Simulation summary

| Crystal | Symmetry | Functional | Result |
|---|---|---|---|
| gadolinium scandium sulfide GdScS3 | Pnma, no. 62 | r²SCAN | C11 175 GPa; C12 57.4 GPa; C13 62.6 GPa; C22 118 GPa; C23 46.5 GPa; C33 116 GPa |
| scandium iron arsenide ScFe4As12 | Im-3, no. 204 | r²SCAN | V/N 16.6 Å³/atom |
| gadolinium gold arsenide GdAuAs2 | Pnma, no. 62 | r²SCAN | magnetic moment 0.00 μ_B/atom |
| BiMnSbO6 | P42nm | r2SCAN+U | average partial charge on bismuth by Bader partitioning 2.46 e; average partial charge on manganese by Bader partitioning 1.76 e; average partial charge on antimony by Bader partitioning 3.03 e; average partial charge on oxygen by Bader partitioning -1.21 e |
| Mg2Rh2As | P4/mbm | r²SCAN | formation enthalpy -0.54 eV/atom |
| CoMn2O6 | C2/m | r2SCAN+U+rVV10 | formation enthalpy -1.45 eV/atom |
| Sr2PtInO6 | P21/c | HSE | size of the largest magnetic moment inside any platinum atomic sphere 0.38 μB |
| Ac1 B1 Ga2 O6 | C2/c, no. 15 | r²SCAN | V/N 13.0 Å³/atom |